crystal	theory	remark	refractive index at 633 nm
amorphous SiLaOxNy (Si:La = 60:40, O:N = 75:25)	r²SCAN with HSE06's shift	a learned potential made the glass	1.884
amorphous Zn0.71W0.2Si0.09O1.49	r²SCAN with HSE06's shift	a learned potential made the glass	1.951
amorphous Si–B–H (35 at.% Si, 57 at.% B and 8 at.% H, 2.278 g/cm3)	r²SCAN with HSE06's shift	a learned potential made the glass; this method failed a lab check: refractive index	3.359
amorphous SiLaOxNy (Si:La = 94:6, O:N = 65:35)	r²SCAN with HSE06's shift	a learned potential made the glass	1.690
amorphous Si–B–C (5 at.% Si, 5 at.% B and 90 at.% C, 3.424 g/cm3)	r²SCAN with HSE06's shift	a learned potential made the glass; this method failed a lab check: refractive index	2.828
amorphous Zn80In20 oxide	r²SCAN with HSE06's shift	a learned potential made the glass	2.147
amorphous Si62La17B16Y5 oxide	r²SCAN with HSE06's shift	a learned potential made the glass	1.621
amorphous Ga54In46 oxide	r²SCAN with HSE06's shift	a learned potential made the glass	2.011